Calculated properties

Calculations on Sn$_8$HfPb$_7$Te$_{16}$ (C2/m) with r²SCAN+rVV10 yield a formation energy from the elements of -0.36 eV atom⁻¹.
With r²SCAN+rVV10, we obtain for Sn$_2$OF$_5$ (C2/m) a formation energy from the elements of -2.54 eV atom⁻¹.
With DFT (r2SCAN), we obtain for CaGe2B2O8 (Pnma) a formation energy from the elements of -2.40 eV atom⁻¹.
Calculations on Sn$_3$Ag$_7$ (C2/m) with r²SCAN+rVV10 yield a formation energy from the elements of 0.05 eV atom⁻¹.
Calculations on Gd$_2$Rb$_2$Sb$_2$Se$_9$ (C2/m) with r²SCAN+rVV10 yield a formation energy from the elements of -1.20 eV atom⁻¹.
Calculations on Cu$_4$Hf$_3$Si$_4$ (Immm) with DFT (r2SCAN) yield a formation energy from the elements of -0.54 eV atom⁻¹.
With DFT (r2SCAN), we obtain for WTi$_2$O$_6$ (P$\bar{3}$1m) a formation energy from the elements of -2.82 eV atom⁻¹.
Calculations on Nb$_{15}$RhN$_{16}$ (Fmm2) with DFT (r2SCAN) yield a formation energy from the elements of -1.18 eV atom⁻¹.
Calculations on Hf$_2$GeO$_6$ (C2/m) with r²SCAN+U yield a formation energy from the elements of -3.10 eV atom⁻¹.
Calculations on Zn4SeS3 (R3m) with DFT (r2SCAN) yield a formation energy from the elements of -0.94 eV atom⁻¹.
With DFT (r2SCAN), we obtain for Ca$_{12}$Al$_{14}$O$_{33}$ (dodecacalcium hepta-aluminate) (I$\bar{4}$) a formation energy from the elements of -3.30 eV atom⁻¹. When Ca12Al14O33 (I-43d) is measured, the formation enthalpy is -19414 kJ/mol (298 K).
Calculations on OsMn$_4$V$_5$ (P4/mmm) (no spin) with DFT (r2SCAN) yield a formation energy from the elements of -0.19 eV atom⁻¹.